With HSE06-D3(BJ)//r2SCAN+rVV10, we obtain for the reaction Si* + F* + Al(CH3)3(g) → Si(CH3)* + AlF(CH3)2(g) at a top Si atom (originally bonded to 3 O and 1 F) on amorphous SiO2 surface with an F coverage of 4.1 nm⁻² (in-plane supercell area: 1.45 nm2) (remark: not checked against measurements; one patch of a glass that a learned potential made) a reaction energy of the ligand's uptake of -0.72 eV. With r2SCAN+rVV10, we obtain for a C atom (bonded to 3 H and C) of intact adsorbed MeCHO on Mo(110), with half a layer of O in threefold hollows (2×1) (coverage 0.89 per nm²) a bond length C-H of 1.09 Å, a bond length C-C of 1.51 Å and a height above the adsorbate-free surface's top heavy atom of 2.1 Å. With r2SCAN meta-GGA, we obtain for an O atom (bonded to 3 In; 3.21 Å from the defect) at interstitial H (charge -1; as H on metal; nearest metals In at 1.7 Å, In at 2.1 Å, In at 3.1 Å, In at 3.5 Å and Ga at 4.0 Å) in In-Ga-Zn oxide (amorphous, 3:1:1 metal atomic ratio) (remark: not checked against measurements; a learned potential made the glass; usually not the lowest form at this charge; includes a lasting rearrangement of the glass; without the cell's charged background, about 0.2 eV higher per unit of positive charge; with the core hole its sign may differ) an initial-state O 1s binding-energy shift (relative to its element's mean in the defect-free film) of -0.60 eV and an initial-state O 1s binding-energy shift (relative to the same atom without the defect) of -0.15 eV. Calculations on an isolated N⁰–Tl⁰ atom pair (lowest-lying state found, rV(r)/(Z_1Z_2) in atomic units) with scalar-relativistic r2SCAN (remark: not checked against measurements; lacks spin-orbit coupling, which matters here) yield a screening function (0.8 Å apart) of 0.0169, a screening function (0.9 Å apart) of 0.0116, a screening function (1 Å apart) of 0.00792, a screening function (1.1 Å apart) of 0.00534, a screening function (1.2 Å apart) of 0.00351 and a screening function (1.3 Å apart) of 0.00223. Calculations on a recoiling Si atom in Si in Fd-3m (bonded to 4 Si, 144-atom cell at 0 K, kicked along [0.83 -0.98 -1], 5° from pointing at a bonded neighbour, on a line that passes 0.2 Å from the Si atom 2.4 Å ahead, one trajectory after a recoil of 14.3 eV) with r2SCAN molecular dynamics yield a distance of the struck atom from its site (at 37.89 fs) of 0.62 Å, a distance of the struck atom from its site (at 56.49 fs) of 0.29 Å and a distance of the struck atom from its site (at 82.35 fs) of 0.14 Å. With rev-vdW-DF2, we obtain for substitutional vanadium (V on W) in free-standing 1L 2H-WTe2 (remark: not checked against measurements) a formation energy when neutral (from bcc V and bcc W) of -0.49 eV. With PBEsol on r2SCAN geometries, we obtain for the coherent twin interface on the (111) plane in Pt in Fm-3m (εzz = +3% (z ∥ plane normal), enthalpy at the corresponding fixed σzz) (remark: not checked against measurements) a fault energy of 120 mJ/m². With DFT (PBEsol), we obtain for o-HfO2 (Pca2₁, polar) ((101)-oriented film, ε = 0% (biaxial), monodomain, x1 along the long cell axis, x3 along P referenced to fluorite) (remark: not checked against measurements) an elastic constant C44 of 92 GPa, an elastic constant C55 of 93 GPa and an elastic constant C66 of 135 GPa. With r2SCAN+rVV10, we obtain for polar orthorhombic (Pca21) Hf0.5Zr0.5O2 with Al on 6.25% of the cation sites and compensating vacancies on 1.56% of the O sites ((111) film, +2% biaxial strain, Hf15Zr15Al2O63 SQS cell, homogeneous polarization switching via the tetragonal phase) (remark: not checked against measurements; the tetragonal structure is distorted) a switching barrier of 41.0 meV per formula unit, an energy of the reversed state relative to the start, with the dopants left in place of 37.4 meV per formula unit, a spontaneous polarization (half the charge switched along c) of 35.8 μC/cm² and a spontaneous polarization (normal to the film) of 20.4 μC/cm². With RPBE + defect scattering theory, we obtain for Ta on Si's site in TiSi2 in Fddd (with a the shortest axis and c the longest) (remark: not checked against measurements) a residual resistivity in the dilute limit (averaged over directions) of 29.2 μΩ cm per at.%. Calculations on the reactant complex of the gas-phase protolysis Ir(EtCp)(cod) + HCOOH → Ir(HCOO)(cod) + EtCpH (singlet; EtCpH: 1-ethylcyclopentadiene, cod: 1,5-cyclooctadiene) with r2SCAN-D4//ωB97X-D3(BJ) (remark: not checked against measurements) yield an enthalpy at 298 K relative to the separated reactants of -37.8 kJ/mol. With r2SCAN on r2SCAN+rVV10 geometries, we obtain for a surface F atom (bonded to Al, and to Hf of the adsorbate; level with the adsorbate-free surface's top heavy atom; one of 2 alike) beside intact adsorbed HfCl4 on AlN(10-10), with one F on each top Al and one H on each top N (coverage = 1.08/nm2) a Bader charge of F (ground state) of -0.86 e and a Bader charge of F (with the core hole, counting its charge) of -0.06 e. Calculations on Si(OSiH3)2(CH3)–OSiH3 + HCl (aqueous Si–O cleavage, low-k organosilicate cluster model) (direct reaction with 1 M pre-associated etchant without forming an adduct, 3 extra explicit solvent waters) with ωB97M-V/SMD//B3LYP-D4 (remark: this method missed its lab check) yield a gas-phase electronic part of the Gibbs energy barrier at 25 °C of -37.0 kJ/mol, a continuum solvation part of the Gibbs energy barrier at 25 °C of 68.4 kJ/mol, a zero-point part of the Gibbs energy barrier at 25 °C of 4.8 kJ/mol, a thermal enthalpy part of the Gibbs energy barrier at 25 °C of 4.2 kJ/mol and an entropic (-TΔS) part of the Gibbs energy barrier at 25 °C of 48.0 kJ/mol. Calculations on the gas-phase ion-pair formation e⁻ + tBuBr → CH3CBrCH3⁺ + CH3⁻ + e⁻ (parent molecule: tert-butyl bromide) with PBE0-D3(BJ)//ωB97X-D3(BJ) (remark: not checked against measurements) yield a thermochemical threshold energy at 0 K of 10.83 eV. Calculations on the formation of the CF2⁺/H⁻ ion pair in electron collisions with free CHF2 molecules with ωB97M-V//ωB97X-D3(BJ) (remark: not checked against measurements) yield a thermochemical threshold energy at 0 K of 13.25 eV. With B2GP-PLYP-D3(BJ)//ωB97X-D3(BJ), we obtain for the NH3⁺ + Ti + 2e⁻ fragmentation channel of gas-phase Ti(NH3) under electron ionization (remark: not checked against measurements; a ground state's spin is unsure) a thermochemical threshold energy at 0 K of 10.66 eV. With r2SCAN meta-GGA, we obtain for an O vacancy near the interface of amorphous Al2O3 on amorphous InGaZn4O7 (0.2 Å into the amorphous InGaZn4O7 from interface 2, total charge +2, reaction: H in the O vacancy + H on a nearby anion → the vacancy + H2) (remark: one path at one site in one model; not checked against measurements) a forward barrier of 0.73 eV, a reverse barrier of 0.87 eV and a reaction energy (final less initial state) of -0.14 eV. With PBE0-D3(BJ) on r2SCAN+rVV10 geometries, we obtain for one Ar atom in borophosphosilicate glass (BPSG) with 3 B and 2 P atoms per 14 Si atoms (Si28B6P4O75 cell) (at the minimum-energy site of one simulation cell, centre 3.1 Å from the closest atom of the guest-free glass, closest contact Ar···O = 3.19 Å) (remark: not checked against measurements; the glass is a bond-switching model) a solution energy (from the free gas, negative if bound) of -0.19 eV. With rev-vdW-DF2, we obtain for CH3C(CH2)CH2 adsorbed on Al-terminated θ-CuAl2(001) a shortest bond from adsorbate C to surface Al of 2.00 Å and a longest C-C bond length within the adsorbate of 1.54 Å. With DFT-LDA, we obtain for wurtzite-type Al0.75Sc0.25N doped with hafnium on 8.33% of the cation sites and carbon on 8.33% of the anion sites (zero stress, one Al32Sc12Hf4C4N44 special quasirandom structure (SQS)) (remark: the same calculation in r2SCAN+rVV10 missed its lab check) an electromechanical coupling kt² of 21.6 %. With r2SCAN + transition-state theory with a kT/h prefactor, we obtain for an O vacancy near the interface of amorphous Al2O3 on amorphous InGaZnO4 (2.0 Å into the amorphous Al2O3 from interface 1, total charge +2, reaction: H in the O vacancy + H on a nearby anion → the vacancy + H2) (remark: one path at one site in one model; not checked against measurements) a log10 of the zero-point-corrected forward rate per second (at 125 °C) of -3.3, a log10 of the zero-point-corrected forward rate per second (at 400 °C) of 3.6, a log10 of the zero-point-corrected reverse rate per second (at 125 °C) of 8.2 and a log10 of the zero-point-corrected reverse rate per second (at 400 °C) of 10.3. With PBEsol (partly with r2SCAN force constants) + T-matrix and Boltzmann transport, we obtain for Hf replacing Be in bromellite (BeO) (charge state +2, free-carrier scattering neglected, directionally averaged) (remark: the same calculation in r2SCAN missed its lab check on dopants that give free carriers; the defect's scattering is probably a little low; rough, as a distortion around the defect is nearly unstable) a threshold defect concentration (lowering the lattice thermal conductivity at 300 K by 10%) of 3.3e+18 cm⁻³ and a threshold defect concentration (lowering the lattice thermal conductivity at 300 K by 50%) of 4.8e+19 cm⁻³. With rev-vdW-DF2, we obtain for the reaction HMe-amd* → Me-amd* + H* on Ir(111) (HMe-amd: N,N'-dimethylacetamidine, Me-amd: N,N'-dimethylacetamidinate) (remark: not checked against measurements) a reaction energy (each species adsorbed separately) of -0.14 eV. With r2SCAN meta-GGA, we obtain for S at the coincidence interface of Cu(111) with Ti-terminated TiN(111) (substituting on the most compressed Cu site, one solute atom per 0.66 nm², matched at 4:3 surface cells, rotated by 30°, TiN strained by -2.4% and -2.4%) (remark: not checked against measurements; an idealized interface, with no sites tried inside the TiN) a segregation energy from a substitutional site in bulk Cu (negative if bound) of -0.04 eV.